Formula & Symmetry & System & Method & Remark & Result \\
\hline
HfZrNbN3 & P21/m, monoclinic & (100) facet, film 16.7 angstroms in thickness & GGA-PBE & - & mean nearest-neighbor separation 2.179 Å; film thickness (nucleus to nucleus) 15.41 Å; smallest interatomic separation 2.031 Å \\
GaAs & - & (110) film, about 10 Å thick, with P for the outermost As & GGA-PBE & - & mean nearest-neighbor separation 2.431 Å; vertical height h between the lowest and highest atoms 8.278 Å; distance from a substituted site to the nearest host atom in the film 2.394 Å \\
YAl4N5 & C2/m & (100) surface, 13.0 Å film & GGA-PBEsol & - & mean nearest-neighbor separation 1.969 Å; film thickness (nucleus to nucleus) 12.55 Å; smallest interatomic separation 1.846 Å \\
HfTiSi4 & Amm2 & (010) surface, 7.2 Å film & GGA-PBE & - & mean nearest-neighbor separation 2.500 Å; film thickness (nucleus to nucleus) 6.043 Å; smallest interatomic separation 2.372 Å \\
LaYO3 & P3m1 & (11-20) surface, 5.7 Å film & GGA-PBE & - & mean nearest-neighbor separation 2.198 Å; film thickness (nucleus to nucleus) 4.380 Å; smallest interatomic separation 2.078 Å \\
Y2GeI2 & R-3m & sheet, 1 layer & PBE+D3(BJ) & - & mean nearest-neighbor separation 2.981 Å; vertical height h between the lowest and highest atoms 7.113 Å; unit-cell edge length a 4.189 Å \\
CrMoCN & P-6m2 & (11-20) surface, 6.9 Å film & GGA-PBEsol & doubtful & mean nearest-neighbor separation 1.976 Å; film thickness (nucleus to nucleus) 5.357 Å; smallest interatomic separation 1.863 Å \\
platinum monoxide (PtO) & P42/mmc, tetragonal & (101) facet, film 10.7 angstroms in thickness & GGA-PBEsol & - & mean nearest-neighbor separation 2.002 Å; film thickness (nucleus to nucleus) 9.156 Å; smallest interatomic separation 1.956 Å \\
Sc3AlN4 & C2/m & (010) surface, 6.2 Å film & r2SCAN meta-GGA & - & mean nearest-neighbor separation 1.980 Å; film thickness (nucleus to nucleus) 4.688 Å; smallest interatomic separation 1.862 Å \\
ordered W0.2Mo0.8 & Fmmm, orthorhombic & (010) facet, film 4.4 angstroms in thickness & GGA-PBEsol & - & mean nearest-neighbor separation 2.551 Å; film thickness (nucleus to nucleus) 2.099 Å; smallest interatomic separation 2.500 Å \\
fcc copper & - & (111) facet, film 16.5 angstroms in thickness & GGA-PBEsol & - & mean nearest-neighbor separation 2.511 Å; film thickness (nucleus to nucleus) 14.35 Å; smallest interatomic separation 2.506 Å \\
layered hexagonal AlN & P63/mmc & (10-10) surface, 5.7 Å film & GGA-PBE & - & mean nearest-neighbor separation 1.883 Å; film thickness (nucleus to nucleus) 3.901 Å; smallest interatomic separation 1.870 Å \\
MgF2 & Pa-3 & (001) surface, 10.0 Å film & GGA-PBE & - & mean nearest-neighbor separation 1.983 Å; film thickness (nucleus to nucleus) 9.041 Å; smallest interatomic separation 1.905 Å \\
A-type lanthanum(III) oxide & - & (0001) facet, film 6.2 angstroms in thickness & GGA-PBE & - & mean nearest-neighbor separation 2.433 Å; film thickness (nucleus to nucleus) 4.290 Å; smallest interatomic separation 2.356 Å \\
Hf3S5Te & - & sheet & GGA-PBE & - & mean nearest-neighbor separation 2.587 Å; vertical height h between the lowest and highest atoms 3.326 Å; unit-cell edge length a 6.401 Å; S–neighbour distance averaged over the 3 closest atoms 2.550 Å \\
MgFeF4 & Cmmm & (010) surface, 10.2 Å film & GGA-PBEsol & - & mean nearest-neighbor separation 1.969 Å; film thickness (nucleus to nucleus) 9.579 Å; smallest interatomic separation 1.904 Å \\